First-principles data

Calculations on amorphous C:H (37 at.% H, ρ = 2.236 g/cm³) with r2SCAN+rVV10 (remark: a learned potential made the glass) yield a Young's modulus E of 265 GPa, a ⟨CN⟩ of 3.52, an average bond length of 1.493 angstrom, a formation energy E_f of 0.217 eV per atom and a P of 15 GPa.
With r²SCAN, we obtain for amorphous Si-La-O-N (cation ratio Si:La = 86:14, N/(N+O) = 0.81) (remark: a learned potential made the glass) a static dielectric constant of 11.5.
With r2SCAN with HSE06's shift, we obtain for amorphous Zr-Hf-Al-O-N (cation ratio Zr:Hf:Al = 40:39:21, N/(N+O) = 0.07) (remark: a learned potential made the glass) a theoretical Tauc optical gap of 4.48 eV and a refractive index at 633 nm of 2.135.
With r2SCAN with HSE06's shift, we obtain for amorphous Si37H34C29 at 2.131 g/cm³ (remark: a learned potential made the glass; this method failed a lab check: refractive index) a refractive index at 633 nm of 2.332.
Calculations on amorphous SiLaTiOx (Si:La:Ti = 57:36:7) with HSE (remark: a learned potential made the glass) yield a theoretical Eg including tail states of 4.86 eV.
With r2SCAN+rVV10, we obtain for amorphous Si–Te–Se (16 at.% Si, 52 at.% Te and 32 at.% Se) (remark: a learned potential made the glass) a gravimetric density of 4.640 g/cm3, a Young's modulus E of 15.0 GPa, a ⟨CN⟩ of 2.38, an average bond length of 2.527 angstrom and a formation energy E_f of -0.101 eV per atom.
With r2SCAN with HSE06's shift, we obtain for amorphous Hf-La-Al-Zr-O-N (cation ratio Hf:La:Al:Zr = 37:31:25:7, N/(N+O) = 0.22) (remark: a learned potential made the glass) a theoretical Tauc optical gap of 3.97 eV and a refractive index at 633 nm of 2.129.
With r²SCAN, we obtain for amorphous Si-Al-Y-O-N (cation ratio Si:Al:Y = 58:28:14, N/(N+O) = 0.36) (remark: a learned potential made the glass) an energy of formation of -2.359 eV per atom.
Calculations on amorphous Ni–Mo–Ta (60 at.% Ni, 26 at.% Mo and 14 at.% Ta) with r²SCAN (remark: a learned potential made the glass) yield a gravimetric density of 10.98 g/cm3, an average bond length of 2.638 angstrom and a formation energy E_f of 0.0168 eV per atom.
Calculations on amorphous ZrBiOx (Zr:Bi = 71:29) with r2SCAN with HSE06's shift (remark: a learned potential made the glass) yield a theoretical Tauc optical gap of 3.80 eV and a refractive index at 633 nm of 2.305.
Calculations on amorphous TiGeAlOx (Ti:Ge:Al = 59:32:9) with r²SCAN (remark: a learned potential made the glass) yield a static dielectric constant of 15.2.
With r2SCAN with HSE06's shift, we obtain for amorphous ZrTaHfOx (Zr:Ta:Hf = 50:36:14) (remark: a learned potential made the glass) a theoretical Tauc optical gap of 4.90 eV and a refractive index at 633 nm of 2.155.
With r2SCAN+rVV10, we obtain for amorphous Ga-In-Zn-O (cation ratio Ga:In:Zn = 50:43:7) (remark: a learned potential made the glass) a gravimetric density of 6.026 g/cm3, a Young's modulus E of 105 GPa, an average cation coordination number of 4.96, an average bond length of 2.018 angstrom and a formation energy E_f of -1.88 eV per atom.
Calculations on amorphous Ga10Ge10Te58Se22 with r2SCAN+rVV10 (remark: a learned potential made the glass) yield a gravimetric density of 5.204 g/cm3, a Young's modulus E of 20.2 GPa, a ⟨CN⟩ of 2.58, an average bond length of 2.619 angstrom and a formation energy E_f of -0.0925 eV per atom.
Calculations on amorphous TiSiAlOx (Ti:Si:Al = 75:15:10) with r2SCAN with HSE06's shift (remark: a learned potential made the glass) yield a theoretical Tauc optical gap of 4.11 eV and a refractive index at 633 nm of 2.182.
With HSE, we obtain for amorphous Si65Mg35 oxide (remark: a learned potential made the glass) a theoretical Eg including tail states of 5.50 eV.
With r²SCAN, we obtain for amorphous InSnWOx (In:Sn:W = 71:15:14) (remark: a learned potential made the glass) a static dielectric constant of 16.4.
With r²SCAN, we obtain for amorphous Al32Zn25P23B20 oxide (remark: a learned potential made the glass) a static dielectric constant of 6.61.
Calculations on amorphous Co–Ta–B (55 at.% Co, 16 at.% Ta and 29 at.% B) with r²SCAN (remark: a learned potential made the glass) yield a gravimetric density of 10.45 g/cm3, a ⟨CN⟩ of 11.8, an average bond length of 2.432 angstrom and a formation energy E_f of -0.112 eV per atom.
Calculations on amorphous B73H17N10 at 2.525 g/cm³ with r2SCAN+rVV10 (remark: a learned potential made the glass) yield a Young's modulus E of 397 GPa, a ⟨CN⟩ of 5.56, an average bond length of 1.730 angstrom, a formation energy E_f of 0.0364 eV per atom and a P of 16 GPa.
Calculations on amorphous GeAlTeOx (Ge:Al:Te = 29:21:50) with r²SCAN (remark: a learned potential made the glass) yield a static dielectric constant of 12.5.
Calculations on amorphous Zn60Sn23Si12Hf5 oxide with r2SCAN+rVV10 (remark: a learned potential made the glass) yield a gravimetric density of 5.662 g/cm3, a Young's modulus E of 105 GPa, an average cation coordination number of 4.74, an average bond length of 1.984 angstrom and a formation energy E_f of -1.96 eV per atom.
Calculations on amorphous Zr-Hf-O-N (cation ratio Zr:Hf = 58:42, N/(N+O) = 0.2) with r2SCAN+rVV10 (remark: a learned potential made the glass) yield a gravimetric density of 7.263 g/cm3, a Young's modulus E of 147 GPa, an average cation coordination number of 6.23, an average bond length of 2.137 angstrom and a formation energy E_f of -3.25 eV per atom.
With r2SCAN+rVV10, we obtain for amorphous LaZrAlOx (La:Zr:Al = 44:35:21) (remark: a learned potential made the glass) a gravimetric density of 5.470 g/cm3, a Young's modulus E of 107 GPa, an average cation coordination number of 6.19, an average bond length of 2.259 angstrom and a formation energy E_f of -3.64 eV per atom.